Computed values

Calculations on a film of In2Ge2O7(010) on rhombohedral Ga2O3(0001) with r²SCAN+rVV10 with HSE06 band edges yield a valence offset (film less substrate) of -0.08 eV and a conduction offset (film less substrate) of -0.84 eV. Calculations on a film of K2S3(110) on Au2O3(100) with r²SCAN+rVV10 with HSE06 band edges yield a valence offset (film less substrate) of 0.53 eV and a conduction offset (film less substrate) of 0.40 eV. Calculations on P212121 Ag2SiO3(010) on P63/mmc BN(0001) with r²SCAN+rVV10 with HSE06 band edges yield a valence offset (film less substrate) of -0.61 eV and a conduction offset (film less substrate) of -4.11 eV. With r²SCAN+rVV10 with HSE06 band edges, we obtain for a film of SrCN2(01-12) on ilmenite-type CaSnO3(10-14) a valence offset (film less substrate) of 1.60 eV and a conduction offset (film less substrate) of 1.20 eV. Calculations on a film of CuAlSe2(110) on AlInP2(112) [zincblende (110)], fit 2 with HSE (remark: not checked against measurements) yield a valence offset (film less substrate) of 0.02 eV and a conduction offset (film less substrate) of 0.14 eV. With r²SCAN+rVV10 with HSE06 band edges, we obtain for a film of CsGeI3(11-20) on RbSmS2(10-14) (remark: 4f levels left out) a valence offset (film less substrate) of 0.19 eV and a conduction offset (film less substrate) of -1.83 eV. With r²SCAN+rVV10 with HSE06 band edges, we obtain for Fm-3m Li2O(111) on R-3m AgScO2(0001) a valence offset (film less substrate) of -0.42 eV and a conduction offset (film less substrate) of 2.72 eV. Calculations on Cm ScAl3N4(010) [wurtzite (11-20)] on I-42d CuGaS2(101) with r²SCAN+rVV10 with HSE06 band edges yield a valence offset (film less substrate) of -1.48 eV and a conduction offset (film less substrate) of 1.38 eV. With r²SCAN+rVV10 with HSE06 band edges, we obtain for Cmcm BaZnOS(010) on P63mc InN(11-20) a valence offset (film less substrate) of -0.68 eV and a conduction offset (film less substrate) of 2.02 eV. With r²SCAN+rVV10 with HSE06 band edges, we obtain for a film of GaAs(110) on InGaAs2(100) [zincblende (110)] (remark: not checked against measurements) a valence offset (film less substrate) of -0.13 eV and a conduction offset (film less substrate) of 0.62 eV. With r²SCAN+rVV10 with HSE06 band edges, we obtain for a film of CaSc2O4(001) on AgSbF6(100) a valence offset (film less substrate) of 2.21 eV and a conduction offset (film less substrate) of 4.07 eV. With r²SCAN+rVV10 with dielectric-dependent hybrid r²SCAN band edges, we obtain for I-42d CuGaTe2(103) on I-42d AgInS2(103) (remark: not checked against measurements) a valence offset (film less substrate) of 1.26 eV and a conduction offset (film less substrate) of 0.64 eV. With r²SCAN+rVV10 with HSE06 band edges, we obtain for Pnma SrSnO3(010) on Pm-3m CsPbCl3(100) a valence offset (film less substrate) of -2.46 eV. With r²SCAN+rVV10 with HSE06 band edges, we obtain for a film of CeO2(110) on Cu2SiSe3(010) a valence offset (film less substrate) of -2.22 eV and a conduction offset (film less substrate) of -0.15 eV. With HSE, we obtain for a film of AgI(110) on InGaSb2(100) [zincblende (110)] (remark: not checked against measurements) a valence offset (film less substrate) of -1.24 eV and a conduction offset (film less substrate) of 0.91 eV. With r²SCAN+rVV10 with HSE06 band edges, we obtain for F-43m BeTe(110) on Pca21 Bi2MoO6(100) a valence offset (film less substrate) of 2.91 eV and a conduction offset (film less substrate) of 2.25 eV. With r²SCAN+rVV10 with HSE06 band edges, we obtain for I41/a SrMoO4(001) on P-4m2 InGaP2(001) [zincblende (100)] a valence offset (film less substrate) of -3.92 eV and a conduction offset (film less substrate) of -0.52 eV. With r²SCAN+rVV10 with HSE06 band edges, we obtain for a film of AlInP2(100) [zincblende (110)] on CuBr(110) (remark: this method missed its lab check) a valence offset (film less substrate) of 0.21 eV and a conduction offset (film less substrate) of 0.21 eV. With r²SCAN+rVV10 with HSE06 band edges, we obtain for a film of Sr2TiO4(001) on TiO2(112) (I41/amd) a valence offset (film less substrate) of 2.64 eV and a conduction offset (film less substrate) of 2.58 eV. Calculations on a film of AgInS2(101) on CuInSe2(101) with HSE (remark: not checked against measurements) yield a valence offset (film less substrate) of -0.73 eV and a conduction offset (film less substrate) of -0.01 eV. Experimentally, the interface of Si with Si0.5Ge0.5 has a valence band offset of 360 meV (Si0.5Ge0.5's edge is the higher, film, strained, on unstrained Si (y = 0), error 60 meV, in situ x-ray photoemission) and a conduction band offset of 30 meV, or 0.03 eV (Si0.5Ge0.5's edge is the higher, film, strained, on unstrained Si (y = 0), error 60 meV, in situ x-ray photoemission). With r²SCAN+rVV10 with dielectric-dependent hybrid r²SCAN band edges, we obtain for a film of Si(110) on SiGe(110), fit 2 (remark: this method missed its lab check) a valence offset (film less substrate) of -0.39 eV and a conduction offset (film less substrate) of -0.29 eV. Calculations on a film of AlP(110) on ZnSe(110) with r²SCAN+rVV10 with dielectric-dependent hybrid r²SCAN band edges yield a valence offset (film less substrate) of -0.06 eV. Calculations on a film of cubic CdSe(100) on CoO(100) with r²SCAN+rVV10 with HSE06 band edges yield a valence offset (film less substrate) of -0.16 eV and a conduction offset (film less substrate) of -2.38 eV. With r²SCAN+rVV10 with HSE06 band edges, we obtain for R3m MoS2(0001) on P-4m2 AlGaAs2(112) [zincblende (110)] a valence offset (film less substrate) of -0.22 eV and a conduction offset (film less substrate) of -0.56 eV. With r²SCAN+rVV10 with HSE06 band edges, we obtain for a film of Al5C3N(0001) on InVO4(010) a valence offset (film less substrate) of 3.52 eV and a conduction offset (film less substrate) of 1.18 eV. With r²SCAN+rVV10 with HSE06 band edges, we obtain for Pnma LaGaO3(110) on Fm-3m Li2O(111) a valence offset (film less substrate) of -1.52 eV and a conduction offset (film less substrate) of -2.68 eV. As measured, the interface of Si with Al2O3 has a valence band offset of 3.03 eV (Si's edge is the higher, film, on H-terminated p-Si(100), XPS) and a conduction band offset of 2.15 eV (Al2O3's edge is the higher, film, internal photoemission). Calculations on a film of Si(110) on monoclinic Al2O3(100) with r²SCAN+rVV10 with HSE06 band edges yield a valence offset (film less substrate) of 3.55 eV and a conduction offset (film less substrate) of -1.97 eV. With r²SCAN+rVV10 with HSE06 band edges, we obtain for a film of cubic HfO2(110) on ScNiBi(110) a valence offset (film less substrate) of -4.31 eV and a conduction offset (film less substrate) of 0.92 eV. Calculations on a film of Mg2NF(001) on BiS2(10-1) with r²SCAN+rVV10 with HSE06 band edges yield a valence offset (film less substrate) of 0.26 eV. With r²SCAN+rVV10 with HSE06 band edges, we obtain for a film of hexagonal CuAlO2(11-20) on AlN(11-20) a valence offset (film less substrate) of 1.00 eV and a conduction offset (film less substrate) of -1.14 eV. Calculations on a film of AlAs(110) on InGaP2(112) [zincblende (110)] with r²SCAN+rVV10 with dielectric-dependent hybrid r²SCAN band edges (remark: not checked against measurements) yield a valence offset (film less substrate) of -0.26 eV and a conduction offset (film less substrate) of 0.08 eV. Calculations on P-3m1 Mg3Nb6O11(01-12) on I-42m Cu2HgSiTe4(001) with r²SCAN+rVV10 with HSE06 band edges yield a valence offset (film less substrate) of -0.04 eV and a conduction offset (film less substrate) of 0.44 eV.